DFT results

formula  case  functional  remark  result
otherwise clean GaN(11-20) surface  reaction H2(g) + CH3* → H* + CH4(g) (exchange with a surface group; the molecule's H atom bonds to the surface group's C atom, and the rest of the molecule stays on the surface) at a surface Ga atom, next to an H-covered N atom, in-plane cell area 1.14 nm²  r2SCAN+rVV10  not checked against measurements; a state may be no true minimum  adsorption energy before reaction (negative if bound) -0.14 eV
amorphous Si$_3$N$_4$ with surface concentrations [F] = 4.3 nm⁻² and [NH] = 4.3 nm⁻²  etch step (*N)SiF3 + FNO(g) → *N(NO) + SiF4(g) (FNO breaking the last Si-N back bond; once the site has reacted with 2 HF), reacting Si initially has nearest neighbors F at 1.57, 1.58 and 1.58 Å and N at 1.67 Å and loses its bond to the one at 1.67 Å, 1.16 nm² cell  HSE06-D3(BJ)//r2SCAN+rVV10  not checked against measurements; one patch of a glass that a learned potential made; one site of one small amorphous model; the surface is metastable, as it has a lower form  adsorption energy before reaction (negative if bound) -0.29 eV
α-cristobalite SiO$_2$(101) surface with a single-silanol density of 4.9 nm⁻²  reaction O-H* + Hf(MeCp)2Me(OMe) → O-Hf(MeCp)2Me* + MeOH (first ligand exchange), 1.63 nm² supercell  RPBE//r2SCAN+rVV10  not checked against measurements  adsorption energy before reaction (negative if bound) 0.30 eV; reaction energy (from the separated reactants to the separated products) 0.12 eV; reaction energy (from the separated reactants to the separated products, at the best site found) 0.15 eV; reaction energy (from the separated reactants to the adsorbed products, before desorption) 0.07 eV; desorption energy of the gaseous product 0.06 eV
otherwise H-terminated Si(001)-(2×1)  reaction SiH2I2(g) → SiH2I* + I* (dissociative adsorption) at the two atoms of one dimer (bare Si and bare Si), 2.36 nm² supercell  HSE06-D3(BJ)//r2SCAN+rVV10 with a ωB97M-V cluster correction  not checked against measurements  adsorption energy before reaction (negative if bound) -0.81 eV; reaction energy (from the separated reactants to the product) -2.94 eV
clean silicon (001) surface with a 2×1 reconstruction  reaction SiH3Cl(g) → SiH2Cl* + H* (dissociative adsorption; SiH2Cl goes to the Ge atom and H to the Si atom) at neighbouring atoms of two dimers in one row (bare Si and bare Ge), 2.36 nm² supercell  RPBE//r2SCAN+rVV10  not checked against measurements  adsorption energy before reaction (negative if bound) 0.15 eV
bare α-Al2O3(0001)  reaction AlMe3 → AlMe2* + Me* (dissociative adsorption), cell area 1.37 nm²  r2SCAN+rVV10  not checked against measurements  adsorption energy before reaction (negative if bound) -4.04 eV; reaction energy (from the separated reactants to the product, at the best site found) -4.13 eV
hydroxylated bixbyite In2O3(111), with 3.4 bridging OH per nm²  reaction O-H* + InMe3 → O-InMe2* + CH4 (first ligand exchange), 1.78 nm² cell  RPBE//r2SCAN+rVV10  not checked against measurements  adsorption energy before reaction (negative if bound) -0.02 eV; reaction energy (from the separated reactants to the separated products) -0.56 eV; reaction energy (from the separated reactants to the separated products, at the best site found) -1.34 eV; reaction energy (from the separated reactants to the adsorbed products, before desorption) -0.41 eV; desorption energy of the gaseous product -0.16 eV
H-covered 4H-SiC(0001) with bilayer steps  reaction CH4(g) + H* → CH3* + H2(g) (exchange with a surface group; the two bonds swap partners) at a surface C atom at a step's edge, 2.62 nm² cell  HSE06-D3(BJ)//r2SCAN+rVV10  not checked against measurements  adsorption energy before reaction (negative if bound) -0.17 eV; reaction energy (from the separated reactants to the separated products) 1.18 eV
F-terminated m-ZrO$_2$(-111) (18.0 F nm⁻²)  ligand transfer F* + Ga(NMe2)3 → NMe2* + GaF(NMe2)2, which hands NMe2 to a top Zr atom (originally bonded to 5 F and 3 O), 1.33 nm² supercell  rev-vdW-DF2//r2SCAN+rVV10  not checked against measurements; the starting site has a lower form; the surface is metastable, as it has a lower form  adsorption energy before reaction (negative if bound) -0.89 eV; reaction energy (from the separated reactants to the separated products) 0.31 eV; reaction energy (from the separated reactants to the adsorbed products, before desorption) -1.01 eV; desorption energy of the gaseous product 1.32 eV; reaction energy (from the separated reactants to the separated products, in the surface's lowest form found) 0.18 eV
clean Cu(100)  etch step HCl(g) → Cl (on 4 Cu) + H (on 2 Cu) (HCl breaking its H-Cl bond), 1.01 nm² supercell  rev-vdW-DF2//r2SCAN+rVV10  not checked against measurements  adsorption energy before reaction (negative if bound) -0.19 eV; reaction energy (from the separated reactants to the product) -1.35 eV